Simulation summary

With DFT-PBEsol, we obtain for Li₃Ge₂ in P4/mbm, #127 a D_calc of 3.37 g/cm³ and a N(EF) of 0.25 per eV per atom.
With r2SCAN+rVV10, we obtain for CsSb₄O₆Br in P6/mmm, #191 a D_calc of 4.83 g/cm³ and an E_coh of 4.04 eV atom⁻¹.
Calculations on Zn(ClO₄)₂ in P2₁/c, #14 with r2SCAN+rVV10 yield a D_calc of 3.14 g/cm³, an energy relative to competing phases of 162 meV/atom and an E_coh of 2.74 eV atom⁻¹.
Calculations on ZnBrCl in Pna2₁, #33 with DFT (r2SCAN) yield a D_calc of 3.54 g/cm³, an energy relative to competing phases of 8 meV/atom and an E_coh of 2.57 eV atom⁻¹.
With rev-vdW-DF2, we obtain for Hg2CdI6 in C222 a D_calc of 5.77 g/cm³.
Calculations on HfBe₂H in P-6m2, #187 with rev-vdW-DF2 yield a D_calc of 8.36 g/cm³, an energy relative to competing phases of 63 meV/atom and a N(EF) of 0.24 per eV per atom.
Calculations on Cs2RbGaF6 in Fm-3m with DFT (r2SCAN) yield a D_calc of 4.63 g/cm³, an energy relative to competing phases of -20 meV/atom and an E_coh of 4.09 eV atom⁻¹.
With r2SCAN+rVV10, we obtain for KNa₄LiBi₂ in R-3m, #166 a D_calc of 4.17 g/cm³, an energy relative to competing phases of 62 meV/atom and an E_coh of 2.00 eV atom⁻¹.
Calculations on zircon-type LuPO₄ in I4₁/amd, #141 with DFT (r2SCAN) yield a D_calc of 6.52 g/cm³, an energy relative to competing phases of -177 meV/atom and an E_coh of 6.44 eV atom⁻¹. When LuPO4 (I41/amd) is measured, the density is 6.5 g/cm³ (single crystal, Ce-activated).
With DFT (r2SCAN), we obtain for B2 RhGa in Pm-3m, #221 a D_calc of 10.59 g/cm³, an energy relative to competing phases of -59 meV/atom, an E_coh of 4.87 eV atom⁻¹ and a N(EF) of 0.30 per eV per atom.
With DFT (r2SCAN), we obtain for YAgS₂ in Pnma, #62 a D_calc of 4.75 g/cm³, an energy relative to competing phases of -14 meV/atom and an E_coh of 4.79 eV atom⁻¹.
Calculations on Pt₂O₃F₂ in C2/m, #12 with DFT (r2SCAN) yield a D_calc of 9.53 g/cm³, an E_coh of 3.93 eV atom⁻¹ and a N(EF) of 0.21 per eV per atom.
Calculations on NaSbTe2 in Cc with r2SCAN+rVV10 yield a D_calc of 5.11 g/cm³ and an E_coh of 2.74 eV atom⁻¹. In experiments on NaSbTe2 (cubic, Fm-3m), the density is 5.24 g/cm³ (X-ray density, metastable, quenched).
Calculations on RuP₈ in C2/m, #12 with DFT (r2SCAN) yield a D_calc of 3.82 g/cm³, an E_coh of 3.93 eV atom⁻¹ and a N(EF) of 0.145 per eV per atom.
Calculations on K₅ReO₆ in C2/m, #12 with DFT (r2SCAN) yield a D_calc of 4.00 g/cm³, an energy relative to competing phases of -61 meV/atom and an E_coh of 4.25 eV atom⁻¹.
With DFT (r2SCAN), we obtain for Li5Ca in P6/mmm a D_calc of 0.82 g/cm³, an energy relative to competing phases of 32 meV/atom, an E_coh of 1.64 eV atom⁻¹ and a N(EF) of 0.52 per eV per atom.
Calculations on A15 Mo₃Be with DFT (r2SCAN) yield a D_calc of 8.75 g/cm³, an energy relative to competing phases of 126 meV/atom and a N(EF) of 0.73 per eV per atom. Experiment gives it a density of 8.425 g/cm³ (X-ray density).
Calculations on CsUO₃I in Cmcm, #63 with DFT (r2SCAN) yield a D_calc of 5.62 g/cm³, an energy relative to competing phases of -9 meV/atom and an E_coh of 5.41 eV atom⁻¹.
With DFT (r2SCAN), we obtain for Sr₂HgO₂Cl₂ in C2/m, #12 a D_calc of 5.13 g/cm³ and an energy relative to competing phases of -28 meV/atom.
With r2SCAN+rVV10, we obtain for SnB2O3F2 in P3 a D_calc of 4.63 g/cm³ and an E_coh of 5.77 eV atom⁻¹.
Calculations on MoPTe in R-3m, #166 (no spin) with r2SCAN+D4 yield a D_calc of 6.75 g/cm³.
Calculations on Li₂CuO₂ in C2/m, #12 with DFT (r2SCAN) yield a D_calc of 3.98 g/cm³, an energy relative to competing phases of 31 meV/atom and an E_coh of 4.07 eV atom⁻¹. Experiment gives Li2CuO2 (Immm) a density of 3.68 g/cm³ (single crystal, X-ray diffraction).
With DFT (r2SCAN), we obtain for SrAu in Cmcm a D_calc of 8.02 g/cm³ and a N(EF) of 0.63 per eV per atom.
Calculations on Ga₂(CN₂)₃ in R-3c, #167 with DFT (r2SCAN) yield a D_calc of 3.43 g/cm³, an energy relative to competing phases of 171 meV/atom and an E_coh of 5.26 eV atom⁻¹.
Calculations on TeO₂ in P-42₁m, #113 with DFT-PBEsol yield a D_calc of 5.19 g/cm³. Measurements on TeO2 (tetragonal 422, P41212) find a density of 5990 kg/m³.
Calculations on PbO in P2₁3, #198 with DFT (r2SCAN) yield a D_calc of 9.38 g/cm³, an energy relative to competing phases of 60 meV/atom and an E_coh of 4.02 eV atom⁻¹. Experiment gives PbO (phase not stated) a density of 9.4 g/cm³ and a cohesive energy of 662 kJ/mol, or 3.43 eV per atom (heats of formation).
Calculations on Zr2Nb2MoAl in Amm2 with DFT (r2SCAN) yield a D_calc of 7.16 g/cm³, an E_coh of 5.77 eV atom⁻¹ and a N(EF) of 1.162 per eV per atom.
With r2SCAN+rVV10, we obtain for ThCuBi in P6₃/mmc, #194 a D_calc of 11.50 g/cm³, an E_coh of 4.73 eV atom⁻¹ and a N(EF) of 0.22 per eV per atom.
Calculations on TbZrSb in I4/mmm with r2SCAN+rVV10 yield a D_calc of 8.18 g/cm³, an energy relative to competing phases of -18 meV/atom and a N(EF) of 0.93 per eV per atom.
Calculations on Tl₂SrI₄ in I4/mmm, #139 with r2SCAN+rVV10 yield a D_calc of 6.04 g/cm³, an energy relative to competing phases of 58 meV/atom and an E_coh of 2.98 eV atom⁻¹.
With vdW-DF3-opt2, we obtain for Na₂Li₄S₃ in I4/mmm, #139 a D_calc of 1.90 g/cm³ and an energy relative to competing phases of 2 meV/atom.
Calculations on Sm₄O₄Se₃ in Amm2, #38 with DFT (r2SCAN) yield a D_calc of 7.07 g/cm³ and an energy relative to competing phases of -14 meV/atom. Experimentally, Sm4O4Se3 (phase not stated) has a density of 7.22 g/cm³ (X-ray density).